{"compound": "(001) Pd2Ni2Zn3 surface", "space_group": "R-3m", "system": "12.0-Å-thick slab", "method": "HSE06", "remark": "doubtful: it includes the strain energy of another functional's geometry", "surface energy [J/m²]": 1.60}
{"compound": "(100) TiGeO4 surface", "space_group": "C2/m", "system": "14.0-Å-thick slab", "method": "r²SCAN", "surface energy [J/m²]": 1.29}
{"compound": "(0001) CrPt3 surface", "space_group": "P63/mmc", "system": "4.5-Å-thick slab", "method": "r²SCAN+rVV10", "surface energy [J/m²]": 2.10}
{"compound": "(100) Hf5TiN5 surface", "space_group": "C2/m", "system": "4.7-Å-thick slab", "method": "r²SCAN+SOC", "remark": "doubtful: it includes the strain energy of another functional's geometry", "surface energy [J/m²]": 3.14}